We ran r2SCAN+rVV10 on tetragonal intermetallic Ti2MoNi in P4/mmm, tetragonal and found that its formation energy is -0.26 eV/atom.